Computed values

According to r2SCAN, the (130) facet of Nb₃C in Pmmn has a surface energy per unit area of 2.6 J/m^2.
At the r2SCAN level, the (01-15) surface of NaPb2BiO6 in R3 (remark: may be polar) shows a surface energy per unit area of 0.7 J/m^2.
At the HSE06 with independent particles, at long wavelengths level, AgMg₂GaTe₄ in I4̄2m shows a zero-frequency IPA birefringence from the HSE06 band structure of 0.035 and a n(0) (HSE06, IPA) of 2.51.
At the r2SCAN level, Sc₃SnN₂ in P6₃/mmc shows a cell volume per atom of 15 Å³/atom.